Computed values

InGaZnO4 in the amorphous phase, Zn atom (bonded to 5 O; 3.38 Å from the defect) at interstitial H (charge -1; as H on metal; nearest metals Ga at 1.7 Å, Zn at 1.7 Å, Zn at 2.8 Å, Ga at 3.1 Å and Zn at 3.2 Å); r2SCAN meta-GGA (remark: not checked against measurements; a learned potential made the glass; usually not the lowest form at this charge; without the cell's charged background, about 0.2 eV higher per unit of positive charge; with the core hole its sign may differ); initial-state contribution to the Zn 1s binding energy shift from the average over Zn atoms in the defect-free film: -0.43 eV; Zn 1s binding energy shift in the initial-state approximation, relative to the same atom without the defect: 0.02 eV